Computed values

Task: estimate the MACE-MPA-0 (machine-learned potential) result for the (11-20) surface plane of In₄GaP₃As₂ (R3m) (slab thickness = 6.2 Å).
Answer: surface energy γ 0.51 J/m²

Task: estimate the MS2 result for TiNbCN (I-4m2).
Answer: D(E) averaged from about 0.4 eV below to about 0.4 eV above EF 0.335 states/eV per atom

Q: What does HSE06@PBE give for MoSeTe (P-6m2)?
A: The theoretical largest spacing between adjacent energy levels near the Fermi level is 0.954 eV and the theoretical energy gap between occupied and unoccupied states is 0.954 eV.

Task: estimate the DFT (PBE) result for the (100) surface plane of Ag₂CuAl (I-4m2) (slab thickness = 5.7 Å).
Answer: D(E) averaged from about 0.2 eV below to about 0.2 eV above EF 0.337 states/eV per atom

Q: What does HSE06@PBE give for NaBeAs (P6₃/mmc)?
A: The theoretical largest spacing between adjacent energy levels near the Fermi level is 2.022 eV and the theoretical energy gap between occupied and unoccupied states is 2.022 eV.

Task: estimate the bond-order (force field) result for ordered CdTe₀.₇₅Se₀.₂₅ (P-43m).
Answer: K0 40 GPa

Q: What does HSE06@PBE give for a sheet of ordered W₀.₅Mo₀.₅S₂ (Pmmn) (layer count 2)?
A: The ionisation energy is 5.56 eV.

Task: estimate the r2SCAN meta-GGA result for the (100) surface of Ti5MoN6 (C2/m) (8.9 Å film).
Answer: WF 3.22 eV

Q: What does MS2 give for the (11-20) surface plane of α-germanium monotelluride (R3m) (slab thickness = 10.6 Å)?
A: The ionisation energy is 5.00 eV.

Task: estimate the WC result for Pb substituting for In in In2S3 (R-3c) (1 in 12) (remark: doubtful).
Answer: total spin moment ms of the cell 0.250 Bohr magnetons and maximum site-projected spin moment 0.044 Bohr magnetons

Task: estimate the DFT (PBEsol) result for the (001) surface of Na2S (Pnma) (12.5 Å film).
Answer: theoretical energy gap 1.93 eV

Task: estimate the PBE+D3(BJ) result for Bi₆TeSe₅ (P3m1).
Answer: cell parameter a 4.254 Å and c 22.76 Å

Q: What does SCAN give for ordered Na₀.₅Li₀.₅Pt₂ (F-43m) (remark: doubtful)?
A: The D(E) averaged from about 0.4 eV below to about 0.4 eV above EF is 0.363 states/eV per atom.

Q: What does PET-OMAD-S (machine-learned potential) give for ordered PtGe₀.₅Si₀.₅ (Pmn2₁)?
A: The average volume per atom is 15.5 A^3/atom.

Task: estimate the DFT (PBEsol) result for CuPt-ordered InGaAs2 (R3m).
Answer: average volume per atom 25.5 A^3/atom

Q: What does optB88-vdW give for a (11-20) film of NbSiC₂ (t ≈ 8 Å, outermost Nb atoms replaced with Ta)?
A: The WF is 4.37 eV.